{"formula": "atomic P on the Si-terminated TaSi2(10-12) surface", "case": "1.0 P atoms/nm², most stable site", "xc": "BEEF-vdW on rescaled rev-vdW-DF2 geometries", "remark": "the same calculation in rev-vdW-DF2 missed its lab check on pure metals", "reaction energy ΔE of PH3(g) → P(ads) + 3/2 H2(g) (ΔE < 0 exothermic) [eV]": -1.37}
{"formula": "GaAs (111)A (clean, 2x2 reconstruction)", "case": "reaction Sb2(g) → Sb2* (adsorption of a growth species), 1.66 nm² cell", "xc": "HSE06-D3(BJ)//r2SCAN+rVV10", "remark": "not checked against measurements", "adsorption energy (negative values indicate binding) [eV]": -2.13}
{"formula": "one Ar atom on free-standing graphene with a divacancy whose 4 rim atoms each carry one H", "xc": "HSE06-D3(BJ) on r2SCAN+rVV10 geometries", "remark": "r2SCAN+rVV10 missed its lab check on the few such cases measured", "physisorption energy E_phys (negative if exothermic) [eV]": -0.120}
{"formula": "AlSb(110) clean surface", "case": "reaction As4(g) → As4* (adsorption of a growth species), 1.61 nm² cell", "xc": "ωB97M-V//r2SCAN+rVV10", "remark": "not checked against measurements", "adsorption energy (negative values indicate binding) [eV]": -0.79}
{"formula": "Si_ad on the (10-11) face of Ru", "case": "1.5 Si atoms/nm², most stable site", "xc": "BEEF-vdW on rescaled rev-vdW-DF2 geometries", "remark": "the same calculation in rev-vdW-DF2 missed its lab check on pure metals", "E_ads(Si) with μ_Si from bulk Si, negative if exothermic [eV]": -1.66}
{"formula": "atomic Cl on the Si-terminated C49-TiSi2(021) surface", "case": "axes a < c < b, 1.2 Cl atoms/nm², most stable site", "xc": "RPBE on rescaled rev-vdW-DF2 geometries", "remark": "the same calculation in rev-vdW-DF2 missed its lab check on pure metals; the real surface would probably be partly covered by its own adatoms", "adsorption energy of Cl referenced to gaseous HCl minus ½ H2, negative if exothermic [eV]": -0.97}
{"formula": "InSb(110) clean surface", "case": "reaction GaCl(g) → GaCl* (adsorption of a growth species), 1.80 nm² cell", "xc": "ωB97M-V//r2SCAN+rVV10", "remark": "not checked against measurements", "adsorption energy (negative values indicate binding) [eV]": -1.01}
{"formula": "AlN(000-1)-(2×2)-Al_ad, clean surface", "case": "reaction AlCH3(g) → AlCH3* (adsorption of a growth species), 1.00 nm² cell", "xc": "RPBE//r2SCAN+rVV10", "remark": "not checked against measurements", "adsorption energy (negative values indicate binding) [eV]": -3.35}
{"formula": "InAs(110) clean surface", "case": "reaction P2(g) → P2* (adsorption of a growth species), 1.57 nm² cell", "xc": "rev-vdW-DF2//r2SCAN+rVV10", "remark": "not checked against measurements", "adsorption energy (negative values indicate binding) [eV]": -0.81}
{"formula": "atomic Si on the Al-terminated Al3Ti(110) surface", "case": "1.4 Si atoms/nm², most stable site", "xc": "BEEF-vdW on rescaled rev-vdW-DF2 geometries", "remark": "the same calculation in rev-vdW-DF2 missed its lab check on pure metals; metastable, as a structure with a displaced host atom lies lower", "E_ads(Si) with μ_Si from bulk Si, negative if exothermic [eV]": -0.02}
{"formula": "one Ne atom on free-standing graphene with a divacancy whose 4 rim atoms each carry one H", "xc": "rev-vdW-DF2 on r2SCAN+rVV10 geometries", "remark": "r2SCAN+rVV10 missed its lab check on the few such cases measured", "physisorption energy E_phys (negative if exothermic) [eV]": -0.045}
{"formula": "clean InP(001)-2×4 with mixed dimers", "case": "reaction Sb2(g) → Sb2* (adsorption of a growth species), 2.77 nm² cell", "xc": "r2SCAN+rVV10", "remark": "not checked against measurements; a bond of the slab itself opens", "adsorption energy, negative when bound [eV]": -3.49}